Computed values

## AgInO$_8$S$_2$ (C2/m), indium monovacancy (V$_\text{In}$)
HSE06 results
triple acceptor level (2−/3−) above E$_v$: 1.43 eV
triple acceptor level (2−/3−) below E$_c$: 2.88 eV

## Al$_2$Cu$_3$GaSe$_6$ (C2), hydrogen interstitial defect (H$_\text{i}$)
r²SCAN with HSE06 band edges results
transition level (+/−) above E$_v$: 0.99 eV
transition level (+/−) below E$_c$: 0.93 eV